Al⁺ + OAc⁻ ion-pair channel in electron collisions with gas-phase Al(OAc) by r2SCAN-D4//ωB97X-D3(BJ) (remark: not checked against measurements) → thermodynamic threshold energy at 0 K 8.27 eV
the gas-phase ion-pair formation e⁻ + SiCl2(OH)2 → SiCl(OH)2⁺ + Cl⁻ + e⁻ by B2GP-PLYP-D3(BJ)//ωB97X-D3(BJ) (remark: not checked against measurements) → thermodynamic threshold energy at 0 K 8.45 eV
reaction CH2SiH3(g) + e⁻ → SiH3⁺(g) + CH2(g) + 2e⁻, parent molecule: silylmethyl radical by B2GP-PLYP-D3(BJ)//ωB97X-D3(BJ) (remark: not checked against measurements) → thermodynamic threshold energy at 0 K 12.14 eV
the gas-phase dissociative electron attachment e⁻ + MoCl(NMe2) → MoCl⁻ + NMe2 by PBE0-D3(BJ)//ωB97X-D3(BJ) (remark: not checked against measurements; a ground state's spin is unsure) → thermodynamic threshold energy at 0 K 1.78 eV
gas-phase dissociative ionization e⁻ + IrCp(py) → Ir(py) + Cp⁺ + 2 e⁻, py: pyridine by B2GP-PLYP-D3(BJ)//ωB97X-D3(BJ) (remark: not checked against measurements; spin-contaminated) → thermodynamic threshold energy at 0 K 13.62 eV
gas-phase ion-pair formation e⁻ + SiF3(dmp) → SiF2(dmp)⁺ + F⁻ + e⁻, dmp: 3-dimethylaminopropyl by r2SCAN-D4//ωB97X-D3(BJ) (remark: not checked against measurements) → thermodynamic threshold energy at 0 K 7.99 eV
the gas-phase dissociative electron attachment e⁻ + 4-MeOC6H4NH2 → C7H7O (SMILES COc1cc[c]cc1) + NH2⁻, parent molecule: 4-methoxyaniline by PBE0-D3(BJ)//ωB97X-D3(BJ) (remark: not checked against measurements) → thermodynamic threshold energy at 0 K 3.85 eV
gas-phase dissociative ionization e⁻ + Me2S2 → CH3SSCH2 + H⁺ + 2 e⁻, parent molecule: dimethyl disulfide by PBE0-D3(BJ)//ωB97X-D3(BJ) (remark: not checked against measurements) → thermodynamic threshold energy at 0 K 17.53 eV
gas-phase DEA pathway from Al(OH)2 to the fragment anion OH⁻ and its neutral counterpart Al(OH) by PBE0-D3(BJ)//ωB97X-D3(BJ) (remark: not checked against measurements) → thermodynamic threshold energy at 0 K 1.78 eV
gas-phase dissociative ionization e⁻ + AlH(OEt) → AlH⁺ + OEt + 2 e⁻ by CCSD(T)//ωB97X-D3(BJ) (remark: not checked against measurements; a structure keeps a stray imaginary mode) → thermodynamic threshold energy at 0 K 11.73 eV
the gas-phase dissociative electron attachment e⁻ + GeBr3I → GeBr2I + Br⁻ by ωB97M-V//ωB97X-D3(BJ) (remark: not checked against measurements) → thermodynamic threshold energy at 0 K -0.31 eV
gas-phase dissociative ionization e⁻ + SiCl3(NHMe) → SiCl3 + NHMe⁺ (rearranged) + 2 e⁻ by r2SCAN-D4//ωB97X-D3(BJ) (remark: not checked against measurements) → thermodynamic threshold energy at 0 K 10.27 eV